crystal & space group & functional & ΔHf [eV/atom] \\
\hline
Cd₂MgO₃ & Cc & DFT-r2SCAN & -1.72 \\
ScLiSi₂O₆ & C2/c & DFT-r2SCAN & -3.17 \\
TlAs₂O₆ & P-31m & DFT-r2SCAN & -1.24 \\
WLaO₄Cl & Pnma & DFT-r2SCAN & -2.88 \\
VAg₃Se₄ & P-43m & r²SCAN+rVV10 & -0.33 \\
2H-AgInO2 & P63/mmc & DFT-r2SCAN & -1.24 \\
AgHf2(PO4)3 & R-3c & DFT-r2SCAN & -2.78 \\
BaPb2BrF5 & P4/nmm & DFT-r2SCAN & -2.90 \\